Calculated properties

- rhombohedral In2ZrI6 (#148), two-dimensional crystal, thickness of 3 layers: DFT (LDA) calculated band gap 1.31 eV